DFT results

With r²SCAN, we obtain for a (100) slab of Au$_{6}$AgIn$_{2}$ (P4$_{2}$/mnm) (8.9 Å thick film) a work function of 4.51 eV. Calculations on a (100) slab of MnFeHfSi$_{2}$ (I$\bar{4}$m2) (3.7 Å thick film) with r²SCAN (remark: doubtful) yield a work function of 4.54 eV. With r²SCAN+SOC, we obtain for a (101) slab of Rh$_{4}$CuAl$_{5}$ (P4/mmm) (11.6 Å thick film) a work function of 3.92 eV. Calculations on a (10$\bar{1}$0) slab of Ni$_{2}$AuCuSn$_{4}$ (P$\bar{3}$m1) (10.5 Å thick film) with HSE06 yield a work function of 4.44 eV. With r²SCAN+rVV10, we obtain for the (100) surface of rammelsbergite (NiAs2) (Pnnm) (11.8 Å film) a work function of 4.89 eV. Calculations on a (10$\bar{1}$0) slab of Zr$_{2}$Pd$_{4}$ZnAl (P$\bar{3}$m1) (7.4 Å thick film) with GGA-PBEsol yield a work function of 3.97 eV. Calculations on a (100) slab of VRh$_{2}$Pt (Ama2) (8.6 Å thick film) with GGA-PBEsol yield a work function of 5.33 eV. Calculations on a (001) slab of HoAu$_{2}$ (I4/mmm) (4.5 Å thick film) with GGA-PBEsol yield a work function of 4.55 eV. With LDA, we obtain for a (100) slab of Mo$_{3}$IrPt$_{2}$ (P2/m) (4.9 Å thick film) a work function of 5.28 eV. Calculations on a (101)-oriented slab of HfTiSi (around 10 Å in thickness, indices relative to the ordered structure's axes, outermost Ti exchanged for V) with r²SCAN (remark: doubtful) yield a work function of 3.33 eV. Calculations on a (110) slab of Au$_{3}$Cu$_{2}$Ge (P4/mmm) (8.8 Å thick film) with HSE12+SOC yield a work function of 4.91 eV. With rMS-RPBEl, we obtain for a (100) slab of Rh$_{3}$In (Pmmn) (9.0 Å thick film) a work function of 4.59 eV. With GGA-PBEsol, we obtain for the (010) surface of Zr5FePt2 (Pbam) (10.3 Å film) a work function of 3.60 eV. With MS-PBEl, we obtain for a (100) slab of ZrAl$_{2}$Si (I4/mmm) (7.7 Å thick film) a work function of 4.28 eV. With r²SCAN, we obtain for a (101) slab of Zr$_{4}$CuAs (P4/mcc) (6.2 Å thick film) a work function of 3.48 eV. Calculations on the (11-20) surface of AuAg (P-6m2) (8.6 Å film) with r²SCAN+rVV10 yield a work function of 4.60 eV. With r²SCAN, we obtain for a (100) slab of MgPtGa$_{3}$ (I4mm) (3.8 Å thick film) (remark: doubtful) a work function of 3.70 eV. With r²SCAN+rVV10, we obtain for a (100) slab of Mo$_{3}$CoNi$_{2}$Si$_{3}$ (Imm2) (7.4 Å thick film) a work function of 4.89 eV. With GGA-PBEsol, we obtain for a (10$\bar{1}$0) slab of CePtIn (P$\bar{6}$2m) (19.5 Å thick film) a work function of 3.06 eV. With N12, we obtain for a (100) slab of Ca$_{4}$Zn$_{3}$In (I4/mmm) (13.0 Å thick film) a work function of 2.88 eV. Calculations on a (11$\bar{2}$0) slab of CoNiCu$_{3}$ (R3m) (7.4 Å thick film) with SOGGA yield a work function of 4.38 eV. Calculations on the (11-20) surface of Ti (R-3m) (5.8 Å film) with GGA-PBEsol yield a work function of 3.34 eV. When Ti (P63/mmc) is measured, the work function is 4.09 eV (mean of literature values). With HSE06, we obtain for the (100) surface of LaPd5Ag2 (I4/mmm) (8.3 Å film) a work function of 4.03 eV. With r²SCAN, we obtain for a (10$\bar{1}$0) slab of NiCuSn$_{2}$ (P$\bar{3}$m1) (13.9 Å thick film) a work function of 4.44 eV. With HSE06, we obtain for a (11$\bar{2}$0) slab of TiPd$_{2}$In (P6$_{3}$/mmc) (8.7 Å thick film) a work function of 4.14 eV. Calculations on the (101) surface of FePt2 (I4/mmm) (13.2 Å film) with GGA-PBEsol yield a work function of 5.03 eV. Calculations on a (100) slab of LaGa$_{3}$ (C2/m) (10.9 Å thick film) with GGA-PBEsol yield a work function of 3.83 eV. Calculations on a (001)-oriented slab of Pd$_{2}$Au$_{5}$Ag$_{2}$ (thickness t ≈ 8 Å (ordered-cell indices)) with rev-vdW-DF2 yield a work function of 5.13 eV. With GGA-PBEsol, we obtain for a (10$\bar{1}$0)-oriented slab of Zr$_{3}$CoNi$_{2}$Al$_{3}$ (around 12 Å in thickness, indices relative to the ordered structure's axes, outermost Ni exchanged for Pd) a work function of 3.78 eV. With MS-B86bl, we obtain for a (110) slab of LaYCu$_{2}$ (Fm$\bar{3}$m) (12.4 Å thick film) a work function of 2.74 eV. Calculations on a (010) slab of TaNb$_{2}$Mo$_{3}$ (Cmmm) (9.2 Å thick film) with GGA-PBEsol yield a work function of 4.63 eV. Calculations on a (010) slab of Zr$_{2}$NiCu (P2$_{1}$/m) (8.3 Å thick film) with r²SCAN+rVV10 yield a work function of 3.94 eV.